DFT results

With HSE06 ΔSCF on r2SCAN+rVV10 geometries, we obtain for an In atom (in CH3In; bonded to C, and to 2 N of the surface) of reacted InMe3 (split into CH3In (on N) and 2 × CH3 (on Si)) on clean β-Si3N4(10-10) surface (θ = 0.76 nm⁻²) (remark: its lab check passed, but had no case like this; its calibration, in a metal, may not carry over; other products may be lower) a core-level In 3d5/2 binding energy (from the vacuum level of the adsorbate-free surface, calibrated to one measured line) of 451.52 eV. With r2SCAN ΔSCF on r2SCAN+rVV10 geometries, we obtain for an In atom (bonded to 3 C, and to O of the surface) of intact adsorbed InMe3 on a-Si2N2O carrying 1.7 NH2, 3.4 OH and 3.4 NH groups per square nanometre (θ = 0.85 nm⁻²) (remark: its lab check passed, but had no case like this; one small patch, and a learned potential made the glass; the surface is metastable, as it has a lower form; its calibration, in a metal, may not carry over) a core-level In 3d5/2 binding energy (from the vacuum level of the adsorbate-free surface, calibrated to one measured line) of 448.85 eV.